According to r2SCAN, RbB2PO6 (Pna2_1, orthorhombic) (temperature: 300) has a LTC in the direction of easiest heat flow at 300 K from the phonon Boltzmann equation at the r2SCAN level of 3.07 W/mK, a κL (avg., isotopically pure, 300 K, r2SCAN-BTE) of 1.64 W/mK, a 4-phonon to total scattering rate ratio for heat-carrying modes (phonon BTE, r2SCAN, 300 K) of 17.2 %, a MFP below which phonons contribute 50% of κ_lat at 300 K (r²SCAN, BTE) of 2.6 nm, a κL along a at 300 K (BTE, r2SCAN) of 1.34 W/mK and a κL along b at 300 K (r2SCAN, phonon BTE) of 0.30 W/mK.
According to HSE06, CdMgGeO4 (P4_122, tetragonal) has a magnetization M of 0.00 μB/atom.
According to r2SCAN+rVV10, AlCdSbTe (R3m, rhombohedral) has a formation energy from the elements of -0.36 eV per atom.
According to r2SCAN, the (0001) surface of CaYHf2N4 (R-3m) has a WF of 3.28 eV.
According to Boltzmann equation in r2SCAN+U, with V's mass set to 24.3, Mg2VO3 (Fddd) (temperature: 300, grain: 20, mass of: V, mass: 24.3) has an average frequency-normalised phonon broadening at 300 K from Boltzmann transport in r2SCAN+U with a modified mass for one element of 0.54 %, a 4ph share of the total scattering rate of heat-carrying phonons at 300 K (r2SCAN+U phonon BTE, mass substitution on one element) of 6.8 % and a phonon MFP at 50% κL accumulation at 300 K from the r2SCAN+U BTE with the atomic mass of one element modified of 49.3 nm.
At the G0W0 from HSE06 with spin-orbit coupling level, B6C (C2/m, monoclinic) (start: HSE06) shows a G₀W₀ margin of the topological class of 0.62 eV and an E_inv (G0W0, negative for inverted bands) of 0.62 eV.
At the r2SCAN+rVV10 level, HgSiN (P-3m1) shows a ρ_calc of 8.27 g cm⁻³, a formation energy with respect to competing phases of 286 meV per atom, a cohesive energy (E_coh) of 3.95 eV per atom and a D(EF) of 0.19 per eV per atom.
According to r2SCAN, Y2GaAl5 intermetallic (Cmcm, orthorhombic) (spin-orbit: if heavy) has a ρph(300 K) along the best-conducting direction (r2SCAN, SOC-corrected where applicable) of 11.09 μΩ-cm, a ratio of worst-direction to best-direction resistivity in r2SCAN, after any SOC correction of 1.53, a phonon contribution to the electrical resistivity at 77 K (Ziman formula) of 1.75 μΩ-cm, a d ln ρe-ph/dT at T = 300 K (r2SCAN, SOC-corrected where applicable) of 0.381 % per K, an electron Drude lifetime τD at T = 300 K from r2SCAN, with spin–orbit correction if any of 17.0 fs and a r²SCAN intraband plasma frequency with spin-orbit coupling correction, if any of 4.48 eV.
According to TASK, LaGaN2 (lanthanum gallium nitride) (I-42d, tetragonal) has a computed band gap of 2.88 eV.
According to r2SCAN, a (110)-oriented surface of L12 PtCo3 has an E_surf of 2.39 J m⁻².
According to r2SCAN, Sc3Bi2Se (scandium bismuth selenide) (Fddd, orthorhombic) has a volume of 24.8 Å³ per atom.
According to r2SCAN, CuAu-ordered AlCuS2 has a formation energy from the elements of -0.96 eV per atom.